Calculated properties

When a neutral aluminum antisite on the copper site (next to 8 Al and 3 Cu) in trigonal Al9Cu4Ni2 [P-3m1] (45-atom host supercell) is calculated with OFR2, the density of states within about 0.4 eV of the Fermi energy is 0.273 states/eV per atom.

When monoclinic NiZr3Si3 [C2/m] is calculated with HSE06, the density of states within about 0.4 eV of the Fermi energy is 0.348 states/eV per atom.

When a lithium dopant on a bismuth site in tetragonal Bi2O2Te [I4/mmm] (1/10 substitution) is calculated with r2SCAN, the density of states within about 0.4 eV of the Fermi energy is 0.224 states/eV per atom.

We ran HSE12 on 1T-NbSe2 and found that its density of states within about 0.4 eV of the Fermi energy is 0.435 states/eV per atom.